Calculations on BCV3 (Cmcm) with r²SCAN yield an average distance from B to its 6 nearest neighbors of 2.240 Å.